Simulation summary

Within DFT-PBEsol, a sheet of SnMoSe4 is found to have a theoretical energy separation between the highest filled and lowest empty states of 0.000 eV. The neutral v_{Se} defect (site 2 of 3) in Sn2Ge3S2Se3 [Cm, #8] (periodic cell with 30 atoms) was studied in DFT-PBEsol, where its theoretical energy separation between the highest filled and lowest empty states equals 0.000 eV. The As_{Sn} defect in cubic antiperovskite Sr3SnO (substitution level 1/7) was studied in DFT-PBEsol, where its theoretical energy separation between the highest filled and lowest empty states equals 0.000 eV. Within DFT-HSE06, the neutral v_{N} defect in CaAsN [P21/m, #11] (periodic cell with 48 atoms) (remark: doubtful: the cell isn't fully relaxed) is found to have a theoretical energy separation between the highest filled and lowest empty states of 0.000 eV. Within DFT-PBEsol, the Se_{P} defect (site 1 of 8) in Ga3Al3B2P8 [R3m, #160] (substitution level 1/24) is found to have a theoretical energy separation between the highest filled and lowest empty states of 0.000 eV. Within DFT-PBEsol, the Pb_{In} defect (site 4 of 5) in In5AlAs3Sb3 [Pm, #6] (substitution level 1/10) is found to have a theoretical energy separation between the highest filled and lowest empty states of 0.000 eV. N substituting for Si (site 1 of 4) in Ge3Si [P3m1] (1 in 12) was studied in DFT-HSE06, where its theoretical energy separation between the highest filled and lowest empty states equals 0.000 eV. Within rVV10, the Ga_{Sn} defect in SnSSe [P63mc, #186] (substitution level 1/8) (remark: doubtful: it relaxed to a cell whose proportions differ from the given one's by over 8%) is found to have a theoretical energy separation between the highest filled and lowest empty states of 0.000 eV. Se substituting for Ge in hexagonal GeSb4Te7 [P-3m1] (1 in 4) was studied in DFT-HSE06 (remark: doubtful: the moment doesn't fit the electron count, so bands are partly filled on this k-mesh), where its theoretical energy separation between the highest filled and lowest empty states equals 0.000 eV, its total magnetic moment per cell equals 1 Bohr magnetons and its maximum site-projected spin moment equals 0.293 Bohr magnetons. Within DFT-r2SCAN, LaCu4In [F-43m, #216] is found to have a theoretical energy separation between the highest filled and lowest empty states of 0.128 eV. Within DFT-HSE06, Rb2NiF4 [I4/mmm, #139] is found to have a theoretical energy separation between the highest filled and lowest empty states of 6.260 eV and a maximum site-projected spin moment of 1.780 Bohr magnetons. indium monoarsenide was studied in BLYP, where its theoretical energy separation between the highest filled and lowest empty states equals 0.000 eV. The neutral v_{Se} defect (site 3 of 4) in Hf3Zr2S6Se4 [P3m1, #156] (periodic cell with 45 atoms) was studied in r2SCAN+D3(BJ), where its theoretical energy separation between the highest filled and lowest empty states equals 0.000 eV. Se substituting for Br in Cs2SCl4Br2 [I4/mmm] (1 in 8) was studied in DFT (LDA) (remark: doubtful: the cell's symmetry or starting geometry may have kept it from a lower structure), where its theoretical energy separation between the highest filled and lowest empty states equals 0.000 eV. Within rVV10, the Bi_{Te} defect in GaAlTeS [P3m1, #156] (substitution level 1/9) (remark: doubtful: the moment doesn't fit the electron count, so bands are partly filled on this k-mesh) is found to have a theoretical energy separation between the highest filled and lowest empty states of 0.000 eV. La2ZnVO6 [R-3, #148] was studied in DFT-HSE06, where its theoretical energy separation between the highest filled and lowest empty states equals 2.770 eV and its maximum site-projected spin moment equals 0.835 Bohr magnetons. Within optB86b-vdW, the Hf_{Ti} defect (6-fold site) in Ti3Ni4Si4 [C2/m, #12] (substitution level 1/9) is found to have a theoretical energy separation between the highest filled and lowest empty states of 0.000 eV. The neutral v_{Nb} defect in NbOCl2Br [C2, #5] (periodic cell with 30 atoms) was studied in DD-PBE0, where its theoretical energy separation between the highest filled and lowest empty states equals 2.322 eV, its total magnetic moment per cell equals 1 Bohr magnetons and its maximum site-projected spin moment equals 0.557 Bohr magnetons. Within MS-PBEl, the neutral v_{O} defect (site 1 of 4) in AsNbO4 [Pc, #7] (periodic cell with 24 atoms) is found to have a theoretical energy separation between the highest filled and lowest empty states of 1.211 eV. Within DFT-PBEsol, the Bi_{As} defect (site 1 of 3) in Ga4NAs3 [Pm, #6] (substitution level 1/12) is found to have a theoretical energy separation between the highest filled and lowest empty states of 0.000 eV. Within DFT-HSE06, the Cr_{S} defect (site 2 of 3) in hafnium trisulphide [P21/m, #11] (substitution level 1/24) is found to have a theoretical energy separation between the highest filled and lowest empty states of 0.000 eV, a total magnetic moment per cell of 4 Bohr magnetons and a maximum site-projected spin moment of 3.729 Bohr magnetons. Ga substituting for Sn (site 1 of 2) in Pb2Sn4S3Se3 [P2/m] (1 in 8) was studied in rev-vdW-DF2, where its theoretical energy separation between the highest filled and lowest empty states equals 0.000 eV. Li2MgRuO4 [P2/m, #10] was studied in DFT-HSE06, where its theoretical energy separation between the highest filled and lowest empty states equals 1.928 eV and its maximum site-projected spin moment equals 1.314 Bohr magnetons. Within rVV10, the P_{S} defect (site 1 of 2) in arsenic(II) sulfide [P212121, #19] (substitution level 1/16) is found to have a theoretical energy separation between the highest filled and lowest empty states of 0.322 eV. Within DFT-PBEsol, a neutral Te-on-Cd antisite (site 3 of 4) in Cd4Se3Te [Pm] (32-atom cell) (remark: doubtful: the moment doesn't fit the electron count, so bands are partly filled on this k-mesh) is found to have a theoretical energy separation between the highest filled and lowest empty states of 0.000 eV. The neutral v_{Mn} defect in Rb2NaMnH6 [P-3m1, #164] (periodic cell with 60 atoms) was studied in DFT-HSE06, where its theoretical energy separation between the highest filled and lowest empty states equals 1.477 eV and its total magnetic moment per cell equals 13 Bohr magnetons. In substituting for Ge (next to 3 Te) in GeSb2SeTe3 [Cm] (1 in 6) was studied in rVV10, where its theoretical energy separation between the highest filled and lowest empty states equals 0.000 eV. Within SCAN, the Au_{Ru} defect (site 1 of 2) in PtRu2NiGe4 [Pm, #6] (25% Au substitution) is found to have a theoretical energy separation between the highest filled and lowest empty states of 0.000 eV. The neutral v_{Si} defect (site 4 of 5) in Ge7Si5 [Pm, #6] (periodic cell with 24 atoms) was studied in MS0, where its theoretical energy separation between the highest filled and lowest empty states equals 0.000 eV. Within rVV10, the Sb_{Sn} defect in PbSnS2 [R-3m, #166] (substitution level 1/7) is found to have a theoretical energy separation between the highest filled and lowest empty states of 0.000 eV. The Zr_{Fe} defect in iron trigallide [P42/mnm, #136] (substitution level 1/8) was studied in TM, where its theoretical energy separation between the highest filled and lowest empty states equals 0.103 eV. Within vdW-DF2, a neutral Li interstitial in In2Ga3As4Sb [I-4m2] (30-atom cell) is found to have a theoretical energy separation between the highest filled and lowest empty states of 0.000 eV.